Calculated properties

With r2SCAN+rVV10, we obtain for the etch step *PH + HBr(g) → Br (on 1 In) + *PH-H (HBr splitting its H-Br bond; once the site has reacted with 1 HBr) on InP(110) at zero adsorbate coverage (1.47 nm² cell) a length of the new P-H bond in the product of 1.42 Å. Calculations on a Zn atom (bonded to 5 O; 2.51 Å from the defect) at interstitial H (charge +1; as a hydroxyl; nearest metals Zn at 2.5 Å, Zn at 2.5 Å, In at 2.7 Å, In at 2.7 Å and In at 2.8 Å) in amorphous ternary oxide containing indium and zinc in a mole ratio of 5 to 1 with LAK on r2SCAN geometries (remark: such values missed their lab check; a learned potential made the glass) yield a quadrupole coupling C_Q of ⁶⁷Zn of -17.4 MHz.